At the r²SCAN level, PdPtSi2 in No. 11 shows an average volume per atom of 14.9 Å^3/atom.